Simulation summary

Compound	Space group	Case	Functional	Remark	Result
hydroxyl-terminated monoclinic HfO2(-111) with 2.3 terminal and 2.3 bridged OH per nm²	-	band of the O-H stretch of hydrogen-bonded OH bonded to two Hf (one mode per cell) at the reacting site after the step O-H* + HfCp2Cl2 → O-Hf(C5H5)2Cl* + HCl, 1.3 nm² surface cell	rev-vdW-DF2	such values missed their lab check in r2SCAN+rVV10; the product may have lower forms	harmonic vibrational wavenumber ν̃ 3261 cm^-1
clean Ni(111)	-	ordered monolayer of the phosphonic acid C12H27O3P (R-PO(OH)2 → RPO3H* + ½ H2, R = dodecyl), molecular coverage 4.81 nm⁻², 1 per periodic cell	BEEF-vdW on rev-vdW-DF2 geometries	this kind of calculation missed its lab check; such changes were mostly too negative	work function difference (coated minus uncoated) -1.11 eV
substitutional F on the O site in amorphous Ga-Zn-O (Ga:Zn = 1:5)	-	-	r2SCAN	a learned potential made the glass; not checked against measurements	standard deviation over sites of the Fermi level, counted upwards from the conduction band minimum, at which the ion takes two electrons and parts into a neutral O vacancy and a distant ion (charge +1) 0.19 eV
gas-phase oxidative addition RhCp(CO) + SiHCl3 → RhH(SiCl3)Cp(CO)	-	-	ωB97M-V//ωB97X-D3(BJ)	this method missed its lab check on transition metals' reaction enthalpies	enthalpy of reaction at 298 K -233.5 kJ mol⁻¹; Gibbs free energy of reaction at 100 °C and 1 bar -164.1 kJ mol⁻¹; Gibbs free energy of reaction at 200 °C and 1 bar -144.7 kJ mol⁻¹; Gibbs free energy of reaction at 300 °C and 1 bar -125.3 kJ mol⁻¹; Gibbs free energy of reaction at 400 °C and 1 bar -106.0 kJ mol⁻¹
beta-gallium oxide	C2/m, monoclinic	Hg dopant on a Ga site (HgGa), charge 0, spin 1/2, on the Ga site with 6 O at a mean 2.00 Å, about C1 symmetry, nucleus: Ga with 6 O at 1.92 to 2.10 Å, 3.19 Å from the atom with the most spin	HSE06	the isotropic part lacks core polarization	smallest-magnitude principal value of the ⁶⁹Ga hyperfine tensor -30.0 MHz; ⁶⁹Ga principal hyperfine coupling constant (second largest in magnitude) -30.4 MHz; largest-magnitude principal value of the ⁶⁹Ga hyperfine tensor -30.7 MHz
amorphous InGaZnO4 (cooled at 3 K/ps)	-	15 O atoms (those within 4 Å of the defect) at an O vacancy with one H 2.2 Å away (charge -1; as H on metal; the missing O was bonded to 1 In, 1 Ga and 2 Zn; the metals nearest to the vacant site are Ga at 1.7 Å, Zn at 1.8 Å, Zn at 2.3 Å, In at 2.4 Å and Zn at 2.9 Å)	r2SCAN	not checked against measurements; a learned potential made the glass; metals trap two of the electrons, and in HSE06 such forms are almost never as stable as charge +1; without the cell's charged background, about 0.2 eV higher per unit of positive charge	site-averaged initial-state O 1s CLBE shift relative to the same sites without the defect -0.07 eV
Si(110), with one H on each top Si atom	-	etch step (*Si)(*SiH)2Si• + ClF3(g) → (*Si)(*SiH)2SiF + ClF2(g) (the dangling bond taking F from ClF3), 1.25 nm² cell	RPBE//r2SCAN+rVV10	r2SCAN+rVV10 missed its lab check on barriers; a structure isn't fully relaxed; no saddle was found; other bonds change too; semilocal DFT tends to lower or remove radicals' barriers	max(E_later − E_earlier) over all pairs of states on the reaction pathway, desorption included 1.93 eV
α-alumina	R-3c, rhombohedral	Cl dopant on an O site next to a Zn dopant on an Al site (ClO–ZnAl), charge +1, spin 1/2, about C1 symmetry, nucleus: Zn with 3 O at 1.84 to 1.90 Å and 1 Cl at 2.41 Å, part of the defect, 2.77 Å from the atom with the most spin	DD-PBE0 on HSE06 geometries	-	eQV_zz/h (⁶⁷Zn) 54.0 MHz; net spin within the atom's Voronoi cell 0.003 electrons
bare InP(110)	-	etch step *InBr + Br2(g) → *InBr-Br + Br (on 1 P), where Br is shared with In (Br2 splitting its Br-Br bond; once the site has reacted with 1 Br2), 1.47 nm² cell	rev-vdW-DF2//r2SCAN+rVV10	not checked against measurements; a higher saddle may lie on the way; a lower path may exist; the saddle covers only a later part of the step; the saddle covers only part of the step	reverse activation barrier, Ea,rev 0.07 eV
gallium nitride	-	Be dopant on a Ga site next to F at an interstitial site (Be_Ga–F_i), charge 0, atom: N with 1 F at 1.54 Å and 3 Ga at 1.94 to 2.00 Å, 1.5 Å from the defect	HSE06 ΔSCF on r2SCAN geometries	such values missed their lab check	N 1s core-level binding energy shift from the defect-free crystal 2.35 eV
inward diffusion of H at the Ir(111) surface	-	the most weakly bound atom of an adsorbed layer of 10.3 H atoms/nm² (6 per cell), with the others left on the surface, from its most stable site up to 2.15 Å deep to that 2.15 to 4.3 Å deep	RPBE on rescaled rev-vdW-DF2 geometries	not checked against measurements; metastable, as a structure with another adatom moved lies lower; not the effective barrier, as the route passes a lower minimum that would trap the atom	ETS − EIS without zero-point energy 0.29 eV
Na at the coincidence interface of Cu(111) with β-Si3N4(0001)	-	one solute atom per 0.50 nm², matched at 9:1 surface cells, rotated by 0°, Si3N4 strained by -0.3% and -0.3%	RPBE	the same calculation in r2SCAN missed its lab check; an idealized interface, with no sites tried inside the Si3N4; the conductor would break within itself first; the fracture surfaces are metastable; includes a transfer of charge that parted faces wouldn't have	Rice-Wang change in work of separation per solute atom, solute on the Si3N4 fracture surface (negative if embrittling) -1.65 eV
amorphous Ga-Zn oxide (Ga:Zn = 2:1)	-	O atom (neighbours Ga at 1.84 Å (which has 4 O), Ga at 1.90 Å (4 O), Ga at 1.90 Å (5 O)), defect-free, quenched sample 7, 1 eV broadening, energy scale calibrated to ZnO's measured peak	r2SCAN with a full core hole	not checked against measurements; a learned potential made the glass	O K-edge absorption cross section at the 1st of 4 peaks 1.08 Mb; maximum cross-section σ_max of O K-edge absorption peak 2 of 4 1.00 Mb; photoabsorption cross-section σ at the 3rd of 4 O K-edge peaks 0.68 Mb; O K-edge NEXAFS peak height (absolute cross section, 4th of 4 peaks) 0.52 Mb
reaction Ni(dmap)2* → Ni(dmap)* + dmap* on Al-terminated NiAl(100)	-	dmap: 1-dimethylamino-2-propoxide	r2SCAN+rVV10//rev-vdW-DF2	the same calculation in rev-vdW-DF2 missed its lab check	transition-state level on the energy profile, with the gas-phase reactant as zero -5.66 eV
TiC	Fm-3m	Sb migration by the vacancy mechanism, on Ti's site, paired with a vacancy of Ti	r2SCAN	-	Q_Bader(Sb), lowest-energy state 0.84 e; magnetic moment of the antimony atom in the minimum-energy configuration 0 μ_B; ΔV_rel (ground state) 5.1 Å^3; shortest Sb-C distance in the lowest-energy state 2.26 angstrom
SiO2 on biaxially strained Si0.75Ge0.25(110) (in-plane lattice constant of Si)	-	Si dangling bond (backed by three Si, a centre of the Pb family) near the interface, 0.9 Å into the Si0.75Ge0.25 from interface 1, total charge 0, reaction: Si-H + H2O → Si-OH + H2	r2SCAN	one path at one site in one model; only H's modes are counted; not checked against measurements	ΔZPE of the forward barrier for H -0.147 eV; zero-point energy contribution to the forward reaction barrier for deuterium -0.104 eV; zero-point shift of the backward barrier, protium 0.020 eV; zero-point correction to the reverse barrier with deuterium 0.014 eV; zero-point energy correction to the reaction energy, with hydrogen -0.167 eV; ZPE correction to the reaction energy (D) -0.118 eV
gallium arsenide	-	Pd dopant on a Ga site (PdGa), total magnetic moment 3 μB for q = 0 and 2 μB for q = -1	HISS	the spin is unsure; such values missed their lab check	E_rel (q = 0, from the q = -1 geometry) 0.17 eV; Huang–Rhys factor in charge state 0, starting from the geometry of charge state -1 14; effective vibrational quantum ħΩ at charge 0 along the generalized coordinate Q between charge states 0 and -1 12 meV; E_rel (q = -1, from the q = 0 geometry) 0.16 eV; Huang–Rhys factor in charge state -1, starting from the geometry of charge state 0 13; effective vibrational quantum ħΩ at charge -1 along the generalized coordinate Q between charge states 0 and -1 12 meV
amorphous In-Ga-O with In:Ga = 2:1	-	O atom (neighbours Ga at 1.91 Å (which has 4 O), In at 2.11 Å (5 O), In at 2.17 Å (6 O), Ga at 2.19 Å (5 O)), quenched sample no. 1, free of defects, convolved with a 1 eV broadening function, energies calibrated on the observed peak of ZnO	LAK with a full core hole on r2SCAN geometries	such values missed their lab check; a learned potential made the glass	E_onset (O K-edge, σ = 0.25 Mb) 532.02 eV; center of gravity of the O K-edge absorption from 528 to 548 eV 538.73 eV; O K-edge NEXAFS peak position (1st of 3) 533.8 eV; hν at the 2nd of 3 O K-edge absorption maxima 538.9 eV; O K-edge absorption peak energy (3rd of 3 peaks) 545.0 eV
gaseous MoClBr2	-	name: dibromochloromolybdenum	G0W0@ωB97X-D3(BJ)//ωB97X-D3(BJ)	not checked against measurements	BE of occupied level 13 (levels counted from the highest, degeneracies grouped) 13.8 eV; BE of occupied level 14 (levels counted from the highest, degeneracies grouped) 24.2 eV; BE of occupied level 15 (levels counted from the highest, degeneracies grouped) 25.0 eV
the reaction Hf(CH3)2* + H* → Hf(CH3)* + CH4* on Si-terminated HfSi(210) (axes b < c < a)	-	-	harmonic transition-state theory on r2SCAN+rVV10//rev-vdW-DF2	the same calculation in rev-vdW-DF2 missed its lab check on barriers; the saddle is only one stage's, and another may be higher; DFT didn't follow the whole path	log₁₀(k_−1/s⁻¹), reverse step, per site with θ = 1 for each reacting adsorbate, T = 300 °C 9.2
gaseous Ni(PF3)3	-	name: tris(trifluorophosphine)nickel	binary-encounter-Bethe (BEB) theory on G0W0 levels//ωB97X-D3(BJ)	not checked against measurements	total ionisation cross section σ_ion for 10 eV electrons 0.240 Å²; total ionisation cross section σ_ion for 12 eV electrons 0.717 Å²; total ionisation cross section σ_ion for 15 eV electrons 1.53 Å²; total ionisation cross section σ_ion for 20 eV electrons 4.00 Å²; total ionisation cross section σ_ion for 30 eV electrons 10.3 Å²; total ionisation cross section σ_ion for 50 eV electrons 17.2 Å²
polar orthorhombic (Pca21) ZrO2 with Si on 3.12% of the cation sites and Ti on 3.12% of the cation sites	-	stress-free, one quasi-random Zr30SiTiO64 cell, uniform polarization reversal through the tetragonal structure	LDA	not checked against measurements; the polar phase is strongly distorted	barrier height for polarization switching 19.6 meV per formula unit; relative energy of the reversed state (initial state = 0, dopants not redistributed) 1.9 meV per formula unit; Ps along c (ΔP/2) 44.9 μC/cm²
amorphous In-Ga-Zn-O (In:Ga:Zn = 4:1:1)	-	O atom (bonded to 4 In; 3.17 Å from the defect) at interstitial H (charge +1; as a hydroxyl; nearest metals Zn at 2.5 Å, In at 2.6 Å, In at 2.6 Å, In at 3.3 Å and Zn at 3.4 Å)	r2SCAN	such values missed their lab check; a learned potential made the glass	¹⁷O QCC (C_Q) -1.55 MHz; quadrupole asymmetry parameter η 0.77
ferroelectric lithium tantalate	-	Ag dopant on a Li site (AgLi)	r2SCAN with HSE06 band edges	a further charge may be stable	maximum stable charge state, q_max 4 e; lower end of the stable charge-state range 0.00 e